First-principles data

Formula & Space group & System & Theory & Remark & Result \\
\hline
BaTiMnBi2O & Pmmm & - & HSE06 & doubtful: the cells may be in different spin or electronic states, so their differences needn't come from the stated change & magnetization M 0.51 μB/atom \\
Hf2C & #227 & - & SCAN & doubtful: it includes the strain energy of another functional's geometry & E_f -0.77 eV per atom \\
SrCa2Zn2 & Cmmm & - & HSE06 & - & bulk modulus 23 GPa \\
WCu3 & #221 & - & CHGNet 0.3.0 (machine-learned potential) & without LO-TO splitting & maximum zone-center phonon frequency (no LO-TO splitting) 207 cm-1 \\
ScYN2 & #164 & - & PBEsol0 & - & computed Eg^dir 2.237 eV \\
CdSnZn2Te4 & I-4 & - & vdW-DF-cx & without LO-TO splitting & maximum zone-center phonon frequency (no LO-TO splitting) 186 cm-1 \\
VSe2 & #160 & under 3 GPa pressure & r2SCAN+D3(BJ) & - & wavenumber of the lowest-lying optical phonon at the Brillouin zone centre (negative if imaginary) 136.8 cm-1 \\
CuMgZnAlTe4 & #82 & - & r2SCAN+D4 & - & electron effective mass 0.16 mₑ \\